Simulation summary

Si(100)-p(2×2) (clean, buckled dimers), surface Si atom (bonded to 3 Si, and to Si of the adsorbate; 0.4 Å below the adsorbate-free surface's top heavy atom) beside reacted SiH2(NHtBu)2 (split into C8H21N2Si (on Si) and H (on Si)), adsorbed at a surface density of 0.42 × 10¹⁴ per cm² by HSE06 ΔSCF on r²SCAN+rVV10 geometries (remark: its lab check passed, but had no case like this; other products may be lower) → Si 2p3/2 core-level binding energy (CLBE, from the surface's pre-adsorption vacuum level, aligned to one measured peak) 104.43 eV, silicon 2p3/2 core-electron binding energy shift (ΔCEBE) from the same level in the substrate 0.14 eV
amorphous Ga-Zn oxide (Ga:Zn = 1:1), Ga atom (bonded to 4 O; 3.29 Å from the defect) at an O vacancy holding two H (charge 0; as two H on metals; the missing O was bonded to 2 Ga and 1 Zn; nearest metals Ga at 1.7 Å, Ga at 2.9 Å, Ga at 3.1 Å, Zn at 3.6 Å and Ga at 3.7 Å) by DFT-r2SCAN (remark: not checked against measurements; a learned potential made the glass; includes a lasting rearrangement of the glass; with the core hole its sign may differ) → Ga 1s binding energy shift in the initial-state approximation, relative to the Ga mean in the pristine film -0.18 eV, initial-state gallium 1s core-electron binding energy minus that of the same atom without the defect -0.17 eV
L12 Al$_{3}$Sc Σ5 (310)[001] STGB containing Ag substituted for Al, areal solute density 0.95 atoms/nm² by RPBE (remark: not checked against measurements) → segregation energy from the same sort of site in bulk Al$_{3}$Sc (negative if bound) at the most stable site -0.43 eV
gas-phase dissociative electron attachment e⁻ + Zr(OMe)4(PH3) → Zr(OMe)4⁻ + PH3 by ωB97M-V//ωB97X-D3(BJ) (remark: not checked against measurements) → thermochemical onset at 0 K 0.61 eV
Si vacancy near the interface of pseudomorphic Si$_{0.75}$Ge$_{0.25}$ on Si(001), distance from interface 1 into the Si$_{0.75}$Ge$_{0.25}$: 3.4 Å by DFT-HSE06 (remark: one site in one model; one charge is only metastable; this method missed its lab check) → E(+2/+1) − E$_{V}$, with E$_{V}$ of Si$_{0.75}$Ge$_{0.25}$ -0.25 eV
hydroxylated α-Al$_{2}$O$_{3}$(0001) surface with 15.3 bridging OH groups per nm², band of the bend of OH bonded to two Al (mixed with the rock of CH3 bonded to Si; the lower in wavenumber of 2 such; 2 modes per cell) at the reacting site before the step O-H* + O-SiMe2(NMe2)* → (O)2SiMe2* + HNMe2 (earlier: SiMe2(NMe2)2 binds at O-H and loses NMe2 as HNMe2), A$_{cell}$ = 1.4 nm² by r²SCAN+rVV10 (remark: not checked against measurements) → IR intensity per cell with the field normal to the surface 16 km/mol
reconstructed hydroxylated tetragonal SrTiO$_{3}$(001) with SrO termination, μ2-OH bridging two Sr plus lattice OH, after substitution of 6.6 OH/nm² by F, removal of one surface atom as TiF4(g), A = 1.21 nm² per surface cell by RPBE//r²SCAN+rVV10 (remark: not checked against measurements; an upper bound) → minimum removal energy over the sites sampled, any ligands coming from the surface 6.50 eV
isolated Al_ad on Cu(100) (biaxial tension, ε = 1.5%) by DFT-PBEsol (remark: the same calculation in r2SCAN+rVV10 missed its lab check on metal adatoms) → adatom binding energy relative to the free atom (negative = bound) -3.873 eV
amorphous InGaZnO$_{4}$ with a low mass density of 5.53 g cm⁻³, O atom (bonded to 3 Ga; 3.15 Å from the defect) at an O vacancy with one H 4.3 Å away (charge +1; as H on metal; the missing O was bonded to 3 Ga and 1 Zn; the metals nearest to the vacant site are Ga at 2.1 Å, Zn at 2.2 Å, Ga at 2.4 Å, Ga at 2.5 Å and Ga at 3.1 Å) by DFT-r2SCAN (remark: not checked against measurements; a learned potential made the glass; the structure isn't a minimum in HSE06; without the cell's charged background, about 0.2 eV higher per unit of positive charge; with the core hole its sign may differ) → O 1s binding energy shift in the initial-state approximation, relative to the O mean in the pristine film 0.47 eV, initial-state oxygen 1s core-electron binding energy minus that of the same atom without the defect 0.27 eV
amorphous form of Ga$_{2}$O$_{3}$, O atom (bonded to 3 Ga; 2.51 Å from the defect) at interstitial H (charge -1; as H on metal; nearest metals Ga at 1.6 Å, Ga at 1.8 Å, Ga at 2.8 Å, Ga at 2.9 Å and Ga at 3.0 Å) by HSE06 on r²SCAN geometries (remark: such values missed their lab check; a learned potential made the glass; usually not the lowest form at this charge) → C_Q (e²qQ/h) of ¹⁷O 6.13 MHz
ZrF(ad) → Zr(ad) + F(ad) on the Al-terminated D0₂₃ ZrAl$_{3}$(110) slab by RPBE//rev-vdW-DF2 (remark: this method puts whole depositions too far uphill) → reaction energy E$_{rxn}$, non-interacting separate adsorbates 0.84 eV
migration of atomic sulfur out toward the stepped (211) face of rhodium, absorbed S (up to 2.15 Å deep) to adsorbed, each in its lowest-energy site, 1.4 atoms/nm² by RPBE on rescaled rev-vdW-DF2 geometries (remark: not checked against measurements; a host atom moved far off its site; the saddle leads to a state with a displaced host atom) → overall classical barrier height (ZPE excluded) 0.21 eV
elementary step CH$_{3}$CH(CH$_{3}$)NH* + * → CH$_{3}$CH(CH$_{3}$)N* + H* on Ni$_{2}$Al$_{3}$(10$\bar{1}$1) with Al termination by harmonic transition-state theory on optB88-vdW//rev-vdW-DF2 (remark: the same calculation in rev-vdW-DF2 missed its lab check on barriers) → lg(k$_{fwd}$/s⁻¹) at 200 °C -0.8, lg(k$_{fwd}$/s⁻¹) at 300 °C 1.7, lg(k$_{fwd}$/s⁻¹) at 400 °C 3.4, base-10 logarithm of the per-site reverse rate constant in s⁻¹ at 300 °C and unit coverages -0.7
formation of 2 NH$_{2}$* from N$_{2}$H$_{4}$* on Ir(211) with acac preadsorbed at an areal density of 1.6 nm⁻², 1.82 nm² cell, acac: acetylacetonate by r²SCAN+rVV10//rev-vdW-DF2 (remark: not checked against measurements; the layer rearranges into a higher form than its reference, and a lower one may exist; the layer has a lower arrangement that the search missed; the search may have missed a lower arrangement of the layer) → reaction energy E$_{rxn}$, non-interacting separate adsorbates -2.29 eV
amorphous Al2O3 on amorphous InGaZnO4, O atom (bonded to 3 Al at 1.77 to 1.98 Å; 2.1 Å from the defect's centre; 4.7 Å into the amorphous Al2O3 from the interface) at an O vacancy (charge +2; 4.3 Å into the amorphous Al2O3 from the interface) in a stack by r²SCAN ΔSCF on HSE06 geometries (remark: atoms' shifts narrowly missed their lab check; one small model of the interface; includes a wider rearrangement of the stack) → ΔBE (O 1s, same atom, with defect minus without) 1.34 eV
hydroxylated α-quartz SiO$_{2}$(0001) with 9.7 geminal silanols per nm², etch step (*O)2Si(OH)2 + HF(g) + HF(g) → (*O)2SiF(OH) + HF(g) + H2O(g) (HF replacing OH, with a second HF as the proton's relay), A = 1.44 nm² per surface cell by ωB97M-V//r²SCAN+rVV10 (remark: r2SCAN+rVV10 missed its lab check on barriers) → energy barrier from the adsorbed state 0.82 eV
gas-phase reaction of HfF$_{4}$ with CH$_{3}$C(O)OH to form Hf(CH$_{3}$C(O)O)F$_{3}$ by proton transfer and HF elimination by transition-state theory with Eckart tunneling on ωB97M-V//ωB97X-D3(BJ) (remark: this method missed its lab check on rates; overstated, as the saddle lies below the reactants) → log10 of the bimolecular rate constant in cm³/(molecule·s) at 100 °C (high-pressure limit) -10.7, log10 of the bimolecular rate constant in cm³/(molecule·s) at 200 °C (high-pressure limit) -11.5, log10 of the bimolecular rate constant in cm³/(molecule·s) at 300 °C (high-pressure limit) -12.0, log10 of the bimolecular rate constant in cm³/(molecule·s) at 400 °C (high-pressure limit) -12.3
wurtzite aluminium nitride, Li$_{\mathrm{Al}}$–Hf$_{\mathrm{Al}}$, charge +1, spin 1, about Cs symmetry, nucleus: Al with 4 N at 1.87 to 1.89 Å, 1.89 Å from the atom with the most spin, mean of 2 alike, the lower in isotropic coupling's size of 2 such by DD-PBE0 on HSE06 geometries → quadrupole coupling constant C$_{Q}$(²⁷Al) 3.89 MHz, ∫(ρ↑ − ρ↓) dV over the atom's Voronoi cell -0.002 electrons
the transition state for diffusion of S into the Ru(10-10) surface, 1.4 S atoms/nm², between its most stable site on the surface and that 2.15 to 4.3 Å deep by rev-vdW-DF2 (remark: the saddle leads to a state with a displaced host atom) → Δz of S from the topmost clean-surface atoms (positive outward) -3.22 Å, d$_{min}$(S–Ru) 2.09 Å, QTAIM charge of S -0.38 e
wurtzite gallium mononitride [P6$_{3}$mc], Li$_{\mathrm{Ga}}$–Ge$_{\mathrm{Ga}}$, lowest-energy configuration for each charge state by DD-r²SCAN (remark: not checked against measurements) → lowest principal elastic dipole moment at charge 0 (positive sign: defect expands the lattice) -1.1 eV, intermediate principal elastic dipole component, charge 0 (sign convention: positive = expansive) 2.4 eV, highest principal component of the elastic dipole tensor, P$_{max}$ (charge state 0, positive for expansion of the host) 2.5 eV
the reaction Cu(P(CH3)3)(acac)* → Cu(acac)* + P(CH3)3* on Al-terminated θ-CuAl2(001) precovered with 2.7 CH3CH(CH2)CH3 per nm², 1.83 nm² cell, acac: acetylacetonate by harmonic transition-state theory on RPBE//rev-vdW-DF2 (remark: the saddle has no imaginary mode on a rigid slab; the surface itself rearranges; the search may have missed a lower arrangement of the layer; may be too fast, as any rise to the separated fragments isn't counted; further bonds break past the saddle) → log10(s$_{r}$) at 300 °C, with s$_{r}$ the reactive sticking coefficient without blocking by the layer -18.1
isolated slab with 6 metal-atom layers built from bulk P21/c Hf$_{0.5}$Zr$_{0.5}$O$_{2}$ in the ($\bar{1}$11) orientation, Hf and Zr in alternate planes, with 2 H2O taken up on each face, doped with 1 Sr for Hf and 1 O vacancy per 44 Å² cell, dopants in the middle layers by r²SCAN on r²SCAN+rVV10 geometries (remark: not checked against measurements) → dopant solution energy (rocksalt SrO consumed, monoclinic HfO$_{2}$ formed) 1.604 eV per Sr
HfZrO4 [Pc], W on Hf's site, polar orthorhombic phase, Hf and Zr in alternate (001) planes, charge -1, spin 3/2, about C1 symmetry, nucleus: W with 6 O at 2.06 to 2.21 Å, part of the defect and with the most spin by DFT-HSE06 (remark: transition-metal guests' couplings missed their lab check; much of the isotropic part may be the PAW potential's error; the PAW potential made test molecules' isotropic parts too large; the orbital term is left out, and may be large; the isotropic part lacks core polarization; in a test radical the isotropic part was over 25% off the all-electron value) → ¹⁸³W hyperfine tensor principal value of smallest magnitude -143 MHz, ¹⁸³W hyperfine tensor principal value of intermediate magnitude -147 MHz, ¹⁸³W principal hyperfine coupling constant of largest magnitude -153 MHz
elementary step AlI$_{3}$* → AlI$_{2}$* + I* on the I-precovered (6.4 per nm²) Al-terminated Al$_{3}$Ti(110) surface, lateral cell area: 1.4 nm² by harmonic transition-state theory on RPBE//rev-vdW-DF2 (remark: the layer rearranges into a higher form than its reference, and a lower one may exist; an adsorbed state may be short-lived; it may split as it lands; the layer has a lower arrangement that the search missed; the surface itself rearranges; only an estimate, as no saddle converged; may be too fast, as any rise to the separated fragments isn't counted; the reactant is unbound in this method, so this means little) → lg(k$_{fwd}$/s⁻¹) at 200 °C 5.2, lg(k$_{fwd}$/s⁻¹) at 300 °C 6.4, lg(k$_{fwd}$/s⁻¹) at 400 °C 7.3
MgO [Fm-3m], B on Mg's site next to B on Mg's site, charge +2, Ci symmetry, local vibrational mode: the 6th highest of 8, mostly of atoms other than the defect's B and B by DFT-r2SCAN → kinetic energy distribution (KED) fraction for the more strongly contributing of 2 O atoms located 1.42 Å from the defect B 0.18, mode kinetic energy fraction on O at 1.42 Å from the defect B atom (lower value of 2 such neighbors) 0.17, kinetic energy distribution (KED) fraction for the more strongly contributing of 2 O atoms located 1.41 Å from the defect B 0.16, mode kinetic energy fraction on O at 1.41 Å from the defect B atom (lower value of 2 such neighbors) 0.15, kinetic energy distribution (KED) fraction for the more strongly contributing of 2 O atoms located 1.38 Å from the defect B 0.14, mode kinetic energy fraction on O at 1.38 Å from the defect B atom (lower value of 2 such neighbors) 0.13
the gas-phase dissociative electron attachment e⁻ + MnCp(C2H4)(CO)2 → MnCp(CO)2⁻ + C2H4 by ωB97M-V//ωB97X-D3(BJ) (remark: not checked against measurements; the double hybrid and the other functionals disagree) → thermochemical onset at 0 K -0.07 eV
paraguanajuatite (bismuth triselenide), Y$_{\mathrm{Bi}}$ defect by DD-RSH-CAM (remark: this method missed its lab check) → only stable charge state q 0.00 e
Zn5 cluster on defective freestanding 1L-MoS$_{2}$, with 1 of every 16 top-face S atoms missing, lowest-energy isomer identified, without surface reaction by r²SCAN+rVV10 (remark: this method missed its lab check) → energy per atom above the bulk-metal reference 0.72 eV, per-atom atomization energy of the supported cluster, to free atoms and the bare surface 0.97 eV
regular Si-O bond near the interface of orthorhombic Hf$_{0.5}$Zr$_{0.5}$O$_{2}$(100) on amorphous SiO$_{2}$, 0.1 Å into the amorphous SiO2 from interface 2, total charge 0, reaction: among the atoms of Si-O + H2, a step that breaks Si-O and H-H and forms Zr-O, Si-H and O-H by r²SCAN + harmonic transition-state theory (remark: one path at one site in one model; a more direct path may be much lower; only H's modes are counted, with one too many at the saddle; no tunnelling; not checked against measurements) → deuterium kinetic isotope effect (k$_{H}$/k$_{D}$) on the forward rate constant at 125 °C 0.8, deuterium kinetic isotope effect (k$_{H}$/k$_{D}$) on the forward rate constant at 400 °C 1.1, reverse H/D kinetic isotope effect at 125 °C 1.6, reverse H/D kinetic isotope effect at 400 °C 1.3
indium monophosphide (InP) [F$\bar{4}$3m], Ge substituting for In at the P core of a 90° Shockley partial, Burgers vector 1/6⟨112⟩, line along ⟨110⟩, glide plane (111), core structure: glide set, with the double-period reconstruction, one defect per 16.7 Å of line by DFT-r2SCAN (remark: this method missed its lab check in Si; includes the potential of a charged line, which depends on the cell) → binding energy to the dislocation (positive = attractive) at a Fermi level 0.49 eV above the VBM 0.18 eV, binding energy to the dislocation (positive = attractive) at a Fermi level 1.03 eV above the VBM 0.59 eV
Ga-Zn-O in the amorphous phase (Ga:Zn at. ratio 2:1), O atom (bonded to 2 Ga and 1 Zn at 1.84 to 1.89 Å), pristine, quenched model 8 by r²SCAN with semicore states (remark: such values missed their lab check; a learned potential made the glass) → C_Q (e²qQ/h) of ¹⁷O 4.68 MHz
bixbyite indium sesquioxide [Ia$\bar{3}$], O$_{\mathrm{i}}$–Mo$_{\mathrm{In}}$, charge 0, spin 1/2, on the In site with 6 O at a mean 2.19 Å, about C1 symmetry, nucleus: In with 6 O at 2.12 to 2.22 Å, 3.66 Å from the atom with the most spin by DFT-HSE06 → C$_{Q}$(¹¹⁵In) 227 MHz, EFG asymmetry parameter η 0.27, ∫(ρ↑ − ρ↓) dV over the atom's Voronoi cell 0.003 electrons, integrated s spin density inside the atomic PAW sphere 0.002 electrons, integrated p spin density inside the atomic PAW sphere 0.002 electrons